Calculated properties

formula	symmetry	system	theory	remark	result
diamond cubic Si	Fd-3m	(Ga<sub>Si</sub> + F<sub>i</sub>) complex, defect charge 0, C1 point symmetry	PBEsol at r2SCAN's lattice	-	defect bond length d_F-Si from a single-k-point calculation in the 64-site supercell 1.682 Å
amorphous SiO2 with 4.1 OH per nm²	-	F atom (bonded to Si) of intact adsorbed SiF2, coverage 0.69 per nm²	r2SCAN+rVV10	one small patch, and a learned potential made the glass; the surface is metastable, as it has a lower form; at best metastable, as a reacted form is lower	d_F-Si 1.63 Å; height above the topmost non-hydrogen atom of the adsorbate-free surface 1.4 Å